Simulation summary

At the HISS level, C_{i} in monoclinic hafnium(IV) oxide [P2_1/c, No. 14] (total magnetic moment 1 μB for q = +3 and 0 μB for q = +2, metastable configuration at q = +2) (remark: one charge is never the lowest (negative U); the host also self-traps holes; such barriers missed their lab check, and real ones can be far lower) shows a classical hole-capture energy barrier from the crossing of the configuration-coordinate curves, initial charge +2 of 0.14 eV and a ΔEb for h⁺ capture (Marcus), initial charge state +2 of 0.12 eV.